First-principles data

With LDA, we obtain for Ti2WRh (110) (P4/mmm, tetragonal) (6.6 Å thin film) a WF of 4.38 eV.
With optB88-vdW, we obtain for CaY4Rh5 (110) (P4/mmm, tetragonal) (9.6 Å thin film) (remark: doubtful: it includes the strain energy of another functional's geometry) a γ_surf of 1.46 J/m^2.